We ran r²SCAN with HSE06 band edges on the point defect Pt$_{i}$ in ordered Hf$_{0.5}$Zr$_{0.5}$O$_2$ (space group P$\bar{1}$, No. 2) (atomically ordered alloy) (remark: a further charge may be stable; a lower state may be missing) and found that its most positive stable charge state is 4 e and its minimum stable charge state is -2 e.
When H interstitial in amorphous In-Si-O (In:Si = 14:1) is calculated with hybrid DFT (HSE06) (remark: a learned potential made the glass; not checked against measurements; the RPA puts such levels lower in energy; some of its traps are shallow in r2SCAN, and may ionise in a larger cell), the SD of the (+1/-1) CTL over sites is 0.24 eV and the standard deviation of the (+1/-1) charge transition level over sites, after any downhill hop in each charge state is 0.23 eV.
We ran hybrid DFT (HSE06) on the (C$_{O}$ + Zr$_{Hf}$) complex in ferroelectric orthorhombic HfO$_2$ (charge +1, spin 1/2, on the O site with 4 Hf at a mean 2.18 Å, about C1 symmetry, nucleus: O with 1 C at 1.43 Å, 3 Hf at 2.13 to 2.74 Å and 1 Zr at 2.18 Å, 1.43 Å from the atom with the most spin) (remark: the electron may be partly the host's own) and found that its p-projected spin magnetization within the atom's PAW sphere is 0.076 electrons.
When an O atom (neighbours Ga at 1.83 Å (which has 4 O), Ga at 1.85 Å (4 O), Zn at 1.96 Å (4 O)) in amorphous Ga-Zn mixed oxide with a molar Ga-to-Zn ratio of 2:1 (defect-free quenched configuration #8, spectral broadening 1 eV, measured ZnO peak used as the energy calibration standard) is calculated with r²SCAN with a full core hole (remark: such values missed their lab check; a learned potential made the glass), the O K-edge absorption threshold (taken at a cross-section of 0.25 Mb) is 532.50 eV, the center of mass of the O K-edge XAS spectrum between 528 and 548 eV is 538.82 eV and the energy of the absorption maximum in the single-peaked O K-edge spectrum is 535.1 eV.
When the etch step (*N)SiF3 + HF(g) + HF(g) → *NH + HF(g) + SiF4(g) (HF breaking the last Si-N back bond, with a second HF as the proton's relay; once the site has reacted with 2 HF) on amorphous Si3N4 with 4.3 NH2 and 4.3 NH per nm² (at the Si that starts bonded to F at 1.57, F at 1.58, F at 1.59 and N at 1.68 Å, whose 1.68 Å bond breaks, 1.16 nm² cell) is calculated with RPBE//r²SCAN+rVV10 (remark: not checked against measurements; a better way to the gas may need less; its edge-sharing tetrahedra may be unusually reactive; one patch of a glass that a learned potential made; one site of one small amorphous model; the by-product is still bonded; the reference surface relaxed to a lower form; the surface is metastable, as it has a lower form), the E$_{des}$ (both gaseous products together) is -0.59 eV.
We ran PBEsol ΔSCF on r²SCAN geometries on the (Y$_{La}$ + V$_{O}$) complex in hexagonal La$_2$O$_3$ (space group P$\bar{3}$m1, No. 164) (charge 0, on the O site with 6 La at 2.73 Å, atom: Y with 6 O at 2.22 to 2.80 Å, part of the defect) (remark: such values missed their lab check, which had only other elements; less sure, as charge may have moved towards the hole) and found that its Y 3d BE shift referenced to the yttrium-on-lanthanum defect with charge 0 is -0.49 eV.
We ran a mean-field microkinetic model on RPBE//rev-vdW-DF2 (worse than guessing on published processes) on thermal ALD of CuAl2 on Al-terminated θ-CuAl2(001) from Cu(hfac)(cod), then Al(CH3)3 (doses: 10 Pa for 2 s then 100 Pa for 10 s, with 5 s purges, cod: 1,5-cyclooctadiene, hfac: hexafluoroacetylacetonate) (remark: this model missed its lab check; the precursor already loosens a ligand as it lands; the model has no sink for the precursor's carbon, so any that stays limits growth; saturation is unsure, as dense layers rebuild the surface; no growth of CuAl2, with solid C favoured; that may be false, as this functional puts deposition too far uphill; the co-reactant alone keeps depositing its own metal; not yet steady) and found that its net Al atom uptake per ALD cycle at 300 °C is 0.23 atoms/nm² and its net Cu atom uptake per ALD cycle at 300 °C is 0.00 atoms/nm².
When an O atom (bonded to 2 In and 1 Ga at 1.81 to 2.10 Å) in amorphous InGaZnO4 (cooled at 3 K/ps) (defect-free, quenched sample 6) is calculated with HSE06 on r²SCAN geometries (remark: such values missed their lab check; a learned potential made the glass), the electric quadrupole coupling constant C_Q of the O-17 nucleus is 6.17 MHz.
When the aqueous reaction of H$_3$PO$_4$ with TaO(OH)$_2$-NHTaO(OH)$_2$ (a model cluster for the oxidised surface of tantalum nitride) that breaks the Ta–N bond (extra explicit waters: 3, etchant: 1 M, path: new group binds to the metal first) is calculated with ωB97M-V/C-PCM//B3LYP-D4 (remark: this method missed its lab check; another path, with a much lower barrier, may be taken instead; rough, as its top isn't a saddle; the metal has fewer neighbors than in many solids, so may react far more easily than its film; the metal may hold too few waters; ωB97M-V's barriers on metals are below measured ones; forms with a further bridge, which can be much lower, were left out), the Gibbs energy of activation at 25 °C taken as the largest increase from the reactants or any preceding minimum is 55.9 kJ mol⁻¹ and the log10 of the per-bond transition state theory rate in s⁻¹ at 25 °C in 1 M etchant is 3.0.
When a surface Ti atom (bonded to 6 Si, and to C of the adsorbate; 0.1 Å above the adsorbate-free surface's top heavy atom) beside reacted Mo(CO)6 (split into C6MoO5 (on Si and Ti) and O (on Si and Ti)) on bare TiSi$_2$ (001) substrate (C54 phase) (coverage = 0.64/nm2) is calculated with r²SCAN ΔSCF on r²SCAN+rVV10 geometries (remark: its lab check passed, but had no case like this; the thin slab distorts; the surface is metastable, as it has a lower form; other products may be lower), the Ti 2p3/2 chemical shift referenced to the substrate's own Ti 2p3/2 line is 0.70 eV, the Ti 2p3/2 initial-state shift vs. the substrate line is 1.12 eV and the final-state (screening) contribution to the Ti 2p3/2 binding energy shift from the substrate line is -0.42 eV.
We ran r²SCAN+rVV10 on the reaction O-InMe2* + OH → O-InMe(OH)* + Me (ligand's substitution by a radical; following O-H* + InMe3 → O-InMe2* + CH4; the grafted In is bonded to one O and one OH of the surface) on hydroxylated bixbyite In2O3(111), with 3.4 bridging OH per nm² (1.78 nm² cell) (remark: not checked against measurements; a barrierless path may exist; a lower path may exist; the surface has already gained unpaired spins) and found that its forward reaction barrier from the adsorbed state is 0.12 eV.
We ran PBEsol on r²SCAN+rVV10 geometries on a shorted PbZr$_{0.5}$Ti$_{0.5}$O$_3$-based FeCAP (P4mm phase, (001) orientation) with Cu(001) electrodes (16 cation planes thick, ending in (Zr,Ti)O2 below and PbO above, ordered alloy, fcc Cu strained to fit the film, single domain, polarized away from the top interface) (remark: not checked against measurements; an interface reacted; a band edge may be pinned at the Fermi level) and found that its out-of-plane electric field in the film (negative when opposite to the polarization) is -2.1 MV/cm.
We ran B3LYP-D4/C-PCM on the second transition state in the aqueous oxidation of the Si-Si bond of SiH(SiH3)(OH)-SiH3 (a cluster model of silicon) by H2O2 with F⁻ (3 further explicit waters, etchant at 1 mol/L, its parts already together, multistep oxidation; at this point: Si-O forms, Si-Si breaks, O-O breaks and H transfer) and found that its silicon–silicon separation along the bond to the leaving group is 2.507 Å and its magnitude of the imaginary frequency ν‡ is 427 cm^-1.
When the net reaction Rh(CH$_2$CHCH$_2$)(CO)$_2$ (gas) + 21/4 O$_2$ (gas) ⟶ Rh (solid) + 5 CO$_2$ (gas) + 5/2 H$_2$O (gas) is calculated with RPBE//rev-vdW-DF2 (remark: this method missed its lab check, putting depositions too far uphill), the electronic contribution to the reaction energy is -22.41 eV, the Gibbs free energy of reaction at 200 °C and 1 bar partial pressure of each gas is -22.64 eV, the Gibbs free energy of reaction at 300 °C and 1 bar partial pressure of each gas is -22.72 eV and the Gibbs free energy of reaction at 400 °C and 1 bar partial pressure of each gas is -22.81 eV.
When cleavage of SiH$_3$CH$_3$* into SiH$_2$CH$_3$* and H* on CsCl-structured RuSi(110) with Ru/Si termination and 13.4 preadsorbed O per nm² (lateral cell area: 0.97 nm²) is calculated with optB88-vdW//rev-vdW-DF2 (remark: the same calculation in rev-vdW-DF2 missed its lab check on clean surfaces' barriers; the layer has a lower arrangement that the search missed; the surface itself rearranges; counts from the reactant's rearranged layer; the top may be too high, as its layer is in a higher form than the reactant's; may include a further rebuilding of the surface; the barrier may be too low, as DFT didn't follow the whole path), the apparent activation barrier, referenced to the gas-phase reactant is 1.02 eV.
We ran hybrid DFT (HSE06) on Mg on Al's site in theta-Al2O3 (space group C2/m) (charge 0, spin 1/2, on the Al site with 6 O at a mean 1.93 Å, about C1 symmetry, nucleus: O with 2 Al at 1.83 to 1.96 Å and 1 Mg at 2.12 Å, with the most spin) (remark: HSE06, which gave the structure, may spread the hole too far) and found that its oxygen-17 hyperfine interaction tensor eigenvalue closest to zero is 70.3 MHz, its intermediate-magnitude principal value of the ¹⁷O hyperfine tensor is 70.9 MHz, its ¹⁷O principal hyperfine coupling constant (largest in magnitude) is -292 MHz and its core correction A$_{1c}$ to the ¹⁷O Fermi-contact hyperfine coupling is 101 MHz.
When Nb_Pd point defect in a free-standing Cairo-pentagonal PdSe$_2$ monolayer is calculated with hybrid DFT (HSE06) (remark: a hybrid suits the metal reservoir poorly; a lower bound, as the guest's own compounds aren't counted; not checked against measurements), the ΔE$_f$, neutral charge state, Se-rich, Nb supplied by bcc Nb is -0.44 eV and the ΔE$_f$, neutral charge state, Pd-rich, Nb supplied by bcc Nb is 0.86 eV.
We ran PBEsol on HSE06 geometries on the point defect Os$_{Al}$ in wurtzite AlN (charge -2, spin 3/2, about C3v symmetry, nucleus: Os with 4 N at 2.10 to 2.21 Å, part of the defect and with the most spin) (remark: transition-metal guests' couplings missed their lab check; much of the isotropic part may be the PAW potential's error; the PAW potential made test molecules' isotropic parts too large; the orbital term is left out, and may be large; the isotropic part lacks core polarization) and found that its isotropic hyperfine parameter a of ¹⁸⁹Os is 48.6 MHz.
We ran PBEsol ΔSCF on r²SCAN+rVV10 geometries on a Mo atom (bonded to 4 N, and to O and Ru of the surface) of intact adsorbed Mo(NtBu)2(NMe2)2 on (2×2)-O/Ru(0001) (0.25 ML, hcp hollow) (coverage = 0.57/nm2) (remark: not checked against measurements; less sure for a transition metal in a compound) and found that its core-level Mo 3d5/2 binding-energy shift (relative to Mo bonded to 4 N in gaseous Mo(NtBu)2(NMe2)2, after adding the adsorbate-free surface's work function) is -0.33 eV.
When a C atom (bonded to 3 H and N; one of 4 alike) of intact adsorbed Zr(NEtMe)4 on adsorbate-free Si(100) with buckled Si-Si dimers in a p(2×2) arrangement (coverage = 0.42/nm2) is calculated with r²SCAN+rVV10 (remark: partly dissociated, with a bond stretched by over 18%), the C-H bond length (min) is 1.09 Å, the maximum C–H bond length is 1.10 Å, the bond length d(C-N) is 1.45 Å and the height above the topmost non-hydrogen atom of the adsorbate-free surface is 4.8 Å.
We ran TASK on r²SCAN geometries on the P63mc phase of AlN incorporating 1.3×10²¹ Ge atoms per cm³ in place of 2.78% of its Al atoms (neutral dopants in a periodic supercell, undoped r2SCAN lattice parameters, without SOC) (remark: not checked against measurements; one dopant per cell can't show mixed charge states) and found that its number of free charge carriers in the host bands per impurity atom is 0.00.
When the (H$_{i}$ + H$_{i}$) complex in quartz-type GeO$_2$ (charge 0, C2 symmetry, atom: one of the defect's two H, with 1 H as neighbours) is calculated with DFT (r2SCAN), the largest wavenumber from the one-atom partial Hessian (rest of the lattice frozen) is 3168 cm^-1, the ν̃_E (intermediate-stiffness axis, all other atoms fixed) is 706 cm^-1 and the Einstein-oscillator wavenumber ν̃_E for one atom vibrating along its axis of smallest force constant in an otherwise rigid lattice is 476 cm^-1.
We ran DFT (r2SCAN) on interstitial O at the (101) twin boundary in NiSi with the MnP structure (one impurity atom per 1.01 nm²) (remark: not checked against measurements; the fracture surfaces are metastable) and found that its effect of solute on work of separation, per solute atom, Rice-Wang (positive = cohesion-enhancing, negative = embrittling), without solute rearrangement to other surface sites is -0.28 eV, its change in ideal work of separation per area, solute remaining where cleavage leaves it is -0.04 J/m^2 and its free-surface segregation energy from its most stable form, which pushes one Ni off its site into an interstice, in bulk NiSi (negative if bound) (solute left where the cleavage finds it) is -2.21 eV.
We ran binary-encounter-Bethe (BEB) theory on G0W0 levels//ωB97X-D3(BJ) on gaseous ScHEt2 (name: diethylhydridoscandium) (remark: not checked against measurements) and found that its total electron ionization cross section at 10 eV is 0.616 Å², its total electron ionization cross section at 12 eV is 1.72 Å², its total electron ionization cross section at 15 eV is 3.74 Å², its total electron ionization cross section at 20 eV is 7.66 Å², its total electron ionization cross section at 30 eV is 12.9 Å² and its total electron ionization cross section at 50 eV is 16.8 Å².
We ran harmonic transition-state theory on optB88-vdW//rev-vdW-DF2 on the reaction Mo(C6H6)2* → Mo(cyclo[CCHCHCHCHCH])(C6H6)* + H* on Mo/N-terminated β-Mo2N(001) (remark: the same calculation in rev-vdW-DF2 missed its lab check on barriers; an adsorbate's ring lies on the surface, and has nearly left its metal) and found that its log10 of the reverse reaction rate per site in s⁻¹ at unit coverages and 300 °C is -15.4.
When interstitial O at the Σ5 (310)[001] symmetric tilt grain boundary in bcc Mo (one O atom per 0.31 nm² of boundary, pulled along its normal at 0 K with the lateral lattice held, 52-site bicrystal 5.2 Å across at its narrowest with boundaries 13 Å apart, strain counted from the clean bicrystal's length, tension positive) is calculated with DFT (r2SCAN) (remark: not fully relaxed; a rearranged structure's, as it has already given way in part), the normal stress σ at a strain of 18% is 16.3 GPa and the normal stress σ at a strain of 21% is 14.0 GPa.
We ran DFT (r2SCAN) on an O atom (bonded to 2 In and 2 Zn at 2.03 to 2.16 Å) in amorphous indium gallium zinc oxide with an atomic ratio of In:Ga:Zn = 2:3:1 (quenched sample no. 7, free of defects) (remark: such values missed their lab check; a learned potential made the glass) and found that its electric quadrupole coupling constant C_Q of the O-17 nucleus is 3.07 MHz and its asymmetry parameter η of the electric field gradient tensor is 0.85.
We ran hybrid DFT (HSE06) on interstitial H near the interface between nitrided SiO$_2$ and the (11$\bar{2}$0) face of 4H-SiC (depth of 2.3 Å in amorphous SiO$_2$ from interface 1, 1 N neighbor(s) in charge state +1, 1 Si neighbor(s) in charge state -1) (remark: one site in one model; shallow levels aren't counted; its depth differs with its charge) and found that its q(E$_F$ = E$_{VBM}$), 4H-SiC is 1 e and its defect charge state with the Fermi level at the conduction band edge of 4H-SiC is -1 e.
We ran DFT (r2SCAN) on the point defect In$_{Ga}$ in zinc blende GaP (space group F$\bar{4}$3m, No. 216) (charge state 0) and found that its P Bader charge (mean of 4 atoms, 2.5 Å from defect centre) is -0.83 e and its Ga Bader charge (mean of 12 atoms, 3.9 Å from defect centre) is 0.80 e.
We ran rev-vdW-DF2 on gaseous In2(C8H15N2)2(Et)4 (C8H15N2 has SMILES CCC(C)N=C1CCC[N-]1) (from the crystal with space group P21/c, 2 formula units per primitive cell, hypothetical packing copied from the Al analogue) and found that its dipole moment magnitude is 0.27 D, its mean distance between bonded indium and nitrogen atoms is 2.243 Å and its mean distance between bonded indium and carbon atoms is 2.205 Å.
When a single Au adatom on monolayer MoS2 under 3% of biaxial tension is calculated with HSE06//r²SCAN+rVV10 (remark: the same calculation in r2SCAN+rVV10 missed its lab check on barriers), the E$_a$ for hopping along the fast-diffusion direction is 0.070 eV.
When HfS$_2$ in space group P-3m1 doped to 6.2×10²⁰ cm⁻³ with As on the S sublattice (2.08% of sites) (layered bulk, periodic dopants (q = 0), undoped r2SCAN+rVV10 cell, w/o SOC) is calculated with r²SCAN on r²SCAN+rVV10 geometries (remark: not checked against measurements; the valence band edge is ill-defined), the mean energy of the majority-spin As p level in the valence band (above the valence band edge) is -0.09 eV, the bottom of the majority-spin As p level in the valence band (above the valence band edge) is -0.30 eV, the top of the majority-spin As p level in the valence band (above the valence band edge) is -0.020 eV, the filling of the majority-spin As p level in the valence band is 100 % and the share on As of the majority-spin As p level in the valence band is 27 %.